Calculated properties

| formula | space group | method | result |
|---|---|---|---|
| ZrCuGe | No. 62 | r²SCAN | average imaginary part of the interband relative permittivity (800–2500 nm) 26 |
| La2SnBr8 | No. 12 | r²SCAN | r2SCAN gap without SOC 2.70 eV |
| Fe4CoNi | No. 12 | r²SCAN | number of electrons in occupied 3d states per Fe atom 6.7; normalized first moment of the occupied Fe 3d projected density of states about EF -3.11 eV; number of electrons in occupied 3d states per Co atom 7.8; normalized first moment of the occupied Co 3d projected density of states about EF -2.91 eV; number of electrons in occupied 3d states per Ni atom 8.8; normalized first moment of the occupied Ni 3d projected density of states about EF -2.91 eV |
| C18H16Cl2N4O2S2 | No. 2 | r2SCAN+rVV10 | incompressibility 14 GPa |
| spinel MgAl2S4 | - | r²SCAN | shear modulus of elasticity 39.7 GPa; modulus of elasticity 103 GPa; Poisson's ratio (μ) 0.30; ρ_calc 2.60 g/cc; hydrostatic bulk modulus 87.4 GPa; universal anisotropy 1.5 |
| Pt12In3Sn | No. 123 | r²SCAN | average imaginary part of the interband relative permittivity (800–2500 nm) 29 |
| Ca2AuSi | No. 11 | r²SCAN | D(EF) 0.49 per eV per atom |
| AlCrWO6 | No. 163 | r2SCAN+U | formation enthalpy -2.5 eV per atom |